When an O atom (bonded to 3 In and 1 Ga at 1.87 to 2.32 Å) in amorphous InGaZnO4 (cooled at 270 K/ps) (defect-free, quenched sample 8) is calculated with LAK on r2SCAN geometries (remark: such values missed their lab check; a learned potential made the glass), the nuclear quadrupole coupling constant C_Q of ¹⁷O is -2.65 MHz.